First-principles data

Task: estimate the PBEsol+DMFT result for Au2 Rh1 Sc1 (P4/mmm, No. 123).
Answer: maximum PM-phase persistent d-shell moment 0.000 μ_B, maximum equal-time d-shell moment 1.143 μ_B and quasiparticle mass renormalisation 1.010

Q: What does PBEsol+DMFT give for Mg1 Ni1 O2 (I4$_{1}$/amd, No. 141) (biaxially strained by +2% in the (001) plane) (remark: not the ground state)?
A: The maximum PM-phase persistent d-shell moment is 1.888 μ_B and the maximum equal-time d-shell moment is 1.916 μ_B.

Task: estimate the PBEsol+DMFT result for La2Co4Bi3As (Amm2).
Answer: maximum PM-phase persistent d-shell moment 0.619 μ_B, maximum equal-time d-shell moment 1.499 μ_B and quasiparticle mass renormalisation 1.925

Task: estimate the PBEsol+DMFT result for Mn4 Si1 Sn3 Y2 (Amm2, No. 38) (remark: not the ground state).
Answer: maximum PM-phase persistent d-shell moment 3.380 μ_B and maximum equal-time d-shell moment 3.559 μ_B

Task: estimate the PBEsol+DMFT result for Al3 Fe2 Mn1 (P4/mmm, No. 123) (under an applied pressure of 8 GPa).
Answer: maximum PM-phase persistent d-shell moment 2.085 μ_B and maximum equal-time d-shell moment 2.636 μ_B

Q: What does PBEsol+DMFT give for In1 Li1 Mn2 Sn2 (Imma, No. 74)?
A: The maximum PM-phase persistent d-shell moment is 3.520 μ_B and the maximum equal-time d-shell moment is 3.663 μ_B.

Task: estimate the PBEsol+DMFT result for Fe1 Ir1 P2 Sr1 (I$\bar{4}$m2, No. 119).
Answer: maximum PM-phase persistent d-shell moment 0.187 μ_B, maximum equal-time d-shell moment 1.698 μ_B and quasiparticle mass renormalisation 1.178

Task: estimate the PBEsol+DMFT result for VFeCoSi (F-43m).
Answer: maximum PM-phase persistent d-shell moment 0.694 μ_B, maximum equal-time d-shell moment 1.792 μ_B and quasiparticle mass renormalisation 2.150

Task: estimate the PBEsol+DMFT result for Cd1 Cl6 Nb2 (C2/m, No. 12).
Answer: maximum PM-phase persistent d-shell moment 0.299 μ_B, maximum equal-time d-shell moment 1.607 μ_B and quasiparticle mass renormalisation 1.411

Q: What does PBEsol+DMFT give for Ca1 Cd1 Cu4 O6 (Pmm2, No. 25)?
A: The maximum PM-phase persistent d-shell moment is 0.829 μ_B and the maximum equal-time d-shell moment is 0.934 μ_B.

Q: What does PBEsol+DMFT give for Hf4NiZn (Cmmm) (on the lattice of Hf4PdZn)?
A: The maximum PM-phase persistent d-shell moment is 0.083 μ_B, the maximum equal-time d-shell moment is 1.027 μ_B and the quasiparticle mass renormalisation is 1.075.

Task: estimate the PBEsol+DMFT result for Ti3Zr (P-6m2) (on the lattice of Sc3Zr).
Answer: maximum PM-phase persistent d-shell moment 0.258 μ_B, maximum equal-time d-shell moment 1.722 μ_B and quasiparticle mass renormalisation 1.244

Task: estimate the PBEsol+DMFT result for Ge1 Mn1 Sn1 Te4 (Cm, No. 8).
Answer: maximum PM-phase persistent d-shell moment 3.926 μ_B and maximum equal-time d-shell moment 4.024 μ_B

Q: What does PBEsol+DMFT give for 1T-VS2 (P-3m1) (+2.4% uniaxial strain along [11-20])?
A: The maximum PM-phase persistent d-shell moment is 0.497 μ_B, the maximum equal-time d-shell moment is 1.843 μ_B and the quasiparticle mass renormalisation is 1.472.

Task: estimate the PBEsol+DMFT result for P1 Ru1 Y2 (Amm2, No. 38).
Answer: maximum PM-phase persistent d-shell moment 0.062 μ_B, maximum equal-time d-shell moment 1.467 μ_B and quasiparticle mass renormalisation 1.064

Q: What does PBEsol+DMFT give for B2 RuAl (Pm$\bar{3}$m, No. 221) (biaxially strained by -1% in the (110) plane)?
A: The maximum PM-phase persistent d-shell moment is 0.109 μ_B, the maximum equal-time d-shell moment is 1.401 μ_B and the quasiparticle mass renormalisation is 1.200.